Computed values

formula, symmetry, case, method, result
intermetallic Sc3AuGa5, P-62m, "(10-10) surface, half a plane of ScAuGa termination above Ga", DFT-r2SCAN, averaged surface energy E_surf 1.28 J/m2; tensile surface stress averaged over both faces and all in-plane directions 2.0 N/m
intermetallic GdPt4In, F-43m, "(111) surface, half a plane of In termination above Pt and, on the other side, half a plane of In termination above 3 Pt", DFT-r2SCAN, averaged surface energy E_surf 1.41 J/m2; tensile surface stress averaged over both faces and all in-plane directions 1.7 N/m
Fe2CuGe2 (iron copper germanide), Pmma, "(001) surface, Ge termination above Fe and, on the other side, Ge termination above 2 Fe", DFT-r2SCAN, averaged surface energy E_surf 1.55 J/m2; tensile surface stress averaged over both faces and all in-plane directions 0.5 N/m
Mo2SeS3, P-6m2, "(0001) surface, ending in S over Mo, S, S, Mo, S and Se and, on the other side, ending in S over Mo, S and Se", r2SCAN+rVV10, averaged surface energy E_surf 0.19 J/m2; cleavage energy per unit area 24.3 meV Å⁻²; tensile surface stress averaged over both faces and all in-plane directions 0.0 N/m
AgCuPSe4, I-4, "(001) surface, half a plane of P termination above 2 Se", r2SCAN+rVV10, averaged surface energy E_surf 0.45 J/m2; tensile surface stress averaged over both faces and all in-plane directions 0.7 N/m
Zr4CN, Imma, "(011) surface, ending in 4 Zr over C2N and, on the other side, ending in N over 4 Zr", DFT-r2SCAN, averaged surface energy E_surf 1.88 J/m2; tensile surface stress averaged over both faces and all in-plane directions 0.4 N/m
U2Co2Al, P4/mbm, "(110) surface, ending in U over 2 Al and, on the other side, ending in Co over U2Co2", DFT-r2SCAN, averaged surface energy E_surf 1.69 J/m2; tensile surface stress averaged over both faces and all in-plane directions 1.4 N/m
CaRh2Sn2, P4/nmm, "(001) surface, ending in Ca over Sn and, on the other side, ending in Rh over 2 Sn", DFT-r2SCAN, averaged surface energy E_surf 1.09 J/m2; tensile surface stress averaged over both faces and all in-plane directions 0.5 N/m
CsLa2CuSe4, Cmcm, "(001) surface, ending in Se over La and, on the other side, ending in CsCuSe over Se", r2SCAN+rVV10, averaged surface energy E_surf 0.52 J/m2; tensile surface stress averaged over both faces and all in-plane directions 0.2 N/m
ordered Ge0.125Si0.875, P-43m, "(111) surface, 4 Si termination above GeSi3 and, on the other side, GeSi3 termination above 4 Si", DFT-r2SCAN, averaged surface energy E_surf 1.63 J/m2; tensile surface stress averaged over both faces and all in-plane directions 0.0 N/m
Zr3Al3C5, P63/mmc, "(0001) surface, ending in Al over C and, on the other side, ending in AlC over Al", DFT-r2SCAN, averaged surface energy E_surf 1.78 J/m2; tensile surface stress averaged over both faces and all in-plane directions 2.5 N/m
AgSn2Sb3 (silver tin antimonide), Cc, "(11-1) surface, AgSn termination above 2 Sb and, on the other side, Sb termination above Sb and AgSn", r2SCAN+rVV10, averaged surface energy E_surf 0.54 J/m2; tensile surface stress averaged over both faces and all in-plane directions 0.7 N/m
Y2Rh3Ge5 (yttrium rhodium germanide), Ibam, "(110) surface, Ge termination above 2 Rh and, on the other side, Y termination above 2 Ge", DFT-r2SCAN, averaged surface energy E_surf 1.42 J/m2; tensile surface stress averaged over both faces and all in-plane directions 1.8 N/m
intermetallic Mg2Pd3Sn, P-3m1, "(0001) surface, Mg termination above Pd and Mg and, on the other side, Pd termination above Sn", DFT-r2SCAN, averaged surface energy E_surf 1.24 J/m2; tensile surface stress averaged over both faces and all in-plane directions 1.0 N/m
Li2Ca, Fd-3m, "(110) surface, ending in Li over LiCa and, on the other side, ending in LiCa over Li", DFT-r2SCAN, averaged surface energy E_surf 0.54 J/m2; tensile surface stress averaged over both faces and all in-plane directions 0.2 N/m
Ca3Ni4Ga4, I-43m, "(110) surface, ending in Ga over 2 Ca and, on the other side, ending in Ni over CaNi2Ga2", DFT-r2SCAN, averaged surface energy E_surf 1.33 J/m2; tensile surface stress averaged over both faces and all in-plane directions 1.4 N/m
intermetallic GdTl, P4/mmm, "(001) surface, Gd termination above Tl and, on the other side, Tl termination above Gd", DFT-r2SCAN, averaged surface energy E_surf 1.21 J/m2; tensile surface stress averaged over both faces and all in-plane directions -0.1 N/m
intermetallic Sr3Pt4Al4, I-43m, "(211) surface, Sr2Al termination above 2 Pt and, on the other side, 2 Al termination above SrPtAl", DFT-r2SCAN, averaged surface energy E_surf 1.15 J/m2; tensile surface stress averaged over both faces and all in-plane directions 1.1 N/m
ordered Zr2.5Ti0.5Zn2, P4/mmm, "(100) surface, TiZn4 termination above 5 Zr and, on the other side, 5 Zr termination above TiZn4", DFT-r2SCAN, averaged surface energy E_surf 1.87 J/m2; tensile surface stress averaged over both faces and all in-plane directions 2.5 N/m
CrAs (chromium arsenide), P63/mmc, "(10-11) surface, Cr termination above As and, on the other side, As termination above Cr", DFT-r2SCAN, averaged surface energy E_surf 1.46 J/m2; tensile surface stress averaged over both faces and all in-plane directions 0.4 N/m
intermetallic Ca5MgIn4, P4/mmm, "(100) surface, 5 Ca termination above MgIn4 and, on the other side, MgIn4 termination above 5 Ca", DFT-r2SCAN, averaged surface energy E_surf 0.87 J/m2; tensile surface stress averaged over both faces and all in-plane directions 0.5 N/m
BCo6Si2, P-62m, "(0001) surface, Co3B termination above Co3Si2 and, on the other side, Co3Si2 termination above Co3B", DFT-r2SCAN, averaged surface energy E_surf 2.52 J/m2; tensile surface stress averaged over both faces and all in-plane directions 2.5 N/m
Nb3VO8 (niobium vanadium oxide), Cm, "(100) surface, O termination above Nb", DFT-r2SCAN, averaged surface energy E_surf 1.09 J/m2; tensile surface stress averaged over both faces and all in-plane directions -1.0 N/m
intermetallic La5Cu4AuAl15, I4mm, "(101) surface, La termination above Al, Cu, Al, Al, La, Al, Cu, Al, Al, La, Al and Au and, on the other side, Al termination above Al, Cu, Al, La, Al, Al, Cu, Al, La, Al, Al and Au", DFT-r2SCAN, averaged surface energy E_surf 1.39 J/m2; tensile surface stress averaged over both faces and all in-plane directions 1.5 N/m